Calculated properties

Crystal; Symmetry; System; Method; Remark; ²⁹Si Fermi contact term [MHz]; ²⁹Si dipolar hyperfine coupling T (A∥ = a_iso + 2T) [MHz]
4H-silicon carbide; -; beryllium–magnesium defect pair (Be_Si–Mg_Si), 4H polytype, charge -1, spin 1/2, on the hexagonal site of Si and the hexagonal site of Si, about C1 symmetry, nucleus: Si with 4 C at 1.84 to 1.91 Å, 1.87 Å from the atom with the most spin; PBEsol on HSE06 geometries; "may be spin-contaminated; the isotropic part lacks core polarization"; 16.4; -1.66
diamond cubic Si; Fd-3m; Au on Si's site next to interstitial Cr, charge +1, spin 1, about C3v symmetry, nucleus: Si with 3 Si at 2.33 Å and 1 Au at 2.36 Å, 4.95 Å from the atom with the most spin; PBEsol on HSE06 geometries; "may be spin-contaminated; the isotropic part lacks core polarization"; 6.57; 5.27
zincblende Si₀.₅Ge₀.₅; -; tin–hydrogen defect pair (Sn_Ge–Hᵢ), an ordered alloy, charge 0, spin 1/2, about C3v symmetry, nucleus: Si with 1 H at 1.56 Å, 3 Ge at 2.39 Å and 1 Sn at 2.85 Å, 2.85 Å from the atom with the most spin; DD-PBE0 on HSE06 geometries; "this charge is never the stable one; sensitive to the k-mesh; the isotropic part lacks core polarization"; -7.59; 0.08
α-quartz SiO2; P3221; Ga on Si's site next to P on Si's site, charge +1, spin 1/2, about C1 symmetry, nucleus: Si with 4 O at 1.60 to 1.64 Å, 3.87 Å from the atom with the most spin; DD-PBE0 on HSE06 geometries; "HSE06, which gave the structure, may spread the hole too far; the isotropic part lacks core polarization"; 1.56; -0.45
beta-silicon nitride; P6₃/m; hafnium–vacancy defect pair (Hf_Si–Vac_N), charge 0, spin 1/2, on the N site with 3 Si at a mean 1.73 Å, about Cs symmetry, nucleus: Si with 3 N at 1.75 Å, 2.76 Å from the atom with the most spin; r2SCAN on HSE06 geometries; the isotropic part lacks core polarization; -351; -23.0
tetragonal HfSiO₄ (hafnium silicate); I4₁/amd; silicon–silicon defect pair (Si_Hf–Si_Hf), charge -1, spin 1/2, about C1 symmetry, nucleus: Si with 4 O at 1.67 to 2.07 Å, part of the defect and with the most spin; PBEsol on HSE06 geometries; "this charge is never the stable one; the isotropic part lacks core polarization"; -1579; -50.9
sinoite (disilicon dinitride oxide); -; carbon–nitrogen defect pair (C_N–N_O), charge -1, spin 1/2, about C1 symmetry, nucleus: Si with 1 O at 1.63 Å, 2 N at 1.73 Å and 1 C at 1.79 Å, 1.79 Å from the atom with the most spin; PBEsol on HSE06 geometries; the isotropic part lacks core polarization; 26.4; -1.53